crystal & space group & system & theory & result & experiment \\
\hline
La$_{3}$S$_{4}$ & Cmmm & spin-orbit: if heavy & phonons alone in r²SCAN, at 300 K & phonon contribution to the electrical resistivity at 300 K 45.35 micro-ohm cm; electronic mean free path ℓ at T = 300 K from r²SCAN, with any spin–orbit coupling correction included 7.4 nm & La3S4 (cubic, I-43d): resistivity = 350 μΩ cm (300 K) \\
MgSc$_{2}$O$_{4}$(210) slab & Fd$\bar{3}$m & - & r2SCAN & surface formation energy 1.65 J m-2 & - \\